Computed values

When one impact of a neutral 6.8 eV Xe atom on clean (111) surface of platinum (impact at 45° to the surface normal on a slab at 0 K, incoming line at perpendicular distances of 1.37 and 0.74 Å from two uppermost Pt atoms, depth positive below the highest host atom and negative above) is calculated with r2SCAN molecular dynamics (remark: one trajectory, not a mean), the kinetic energy of the substrate at t = 392.7 fs is 1.11 eV.
When one impact of a neutral 35 eV Ar atom on surface-fluorinated monoclinic HfO₂(-111) (F areal density 18.3 nm⁻²) (incident along the normal, aimed at a point 0.1 Å from the middle of the widest gap between the top atoms, on a line that passes 1.73 Å from F 1.0 Å above the top and 1.85 Å from F 0.3 Å above the top, slab at 0 K, depths below the host's highest atom, negative above it) is calculated with r2SCAN molecular dynamics (remark: one trajectory, not a mean), the kinetic energy of the substrate at t = 32.2 fs is 12.57 eV, the kinetic energy of the substrate at t = 40.4 fs is 12.95 eV, the kinetic energy of the substrate at t = 49.1 fs is 15.18 eV, the kinetic energy of the substrate at t = 58 fs is 11.74 eV, the kinetic energy of the substrate at t = 67 fs is 9.98 eV and the kinetic energy of the substrate at t = 75.9 fs is 10.19 eV.
We ran r2SCAN molecular dynamics on one impact of a neutral 5 eV H atom on chlorine-terminated silicon (100) in the 2×1 reconstruction (one Cl at each end of every dimer) (incident along the normal, on a line that passes 1.91 Å from Si 1.2 Å below the top and 0.14 Å from Si 2.5 Å below the top, slab at 0 K, depths below the host's highest atom, negative above it) (remark: one trajectory, not a mean) and found that its kinetic energy of the substrate at t = 0.3 fs is 0.00 eV, its kinetic energy of the substrate at t = 2.3 fs is 0.00 eV, its kinetic energy of the substrate at t = 4.4 fs is 0.00 eV, its kinetic energy of the substrate at t = 6.4 fs is 0.00 eV, its kinetic energy of the substrate at t = 8.4 fs is 0.00 eV and its kinetic energy of the substrate at t = 10.4 fs is 0.00 eV.
When one impact of a neutral 8 eV He atom on clean (100) surface of tungsten (projectile launched perpendicular to the surface, aimed to miss top-layer tungsten by 1.36 Å and tungsten 1.5 Å deep by 1.23 Å, 0 K substrate, depths taken from the highest host atom, negative above it) is calculated with r2SCAN molecular dynamics (remark: one trajectory, not a mean), the kinetic energy of the substrate at t = 25.4 fs is 0.23 eV, the kinetic energy of the substrate at t = 31 fs is 0.59 eV, the kinetic energy of the substrate at t = 38.9 fs is 0.90 eV, the kinetic energy of the substrate at t = 46.7 fs is 0.85 eV, the kinetic energy of the substrate at t = 50.3 fs is 0.77 eV and the kinetic energy of the substrate at t = 57.5 fs is 0.61 eV.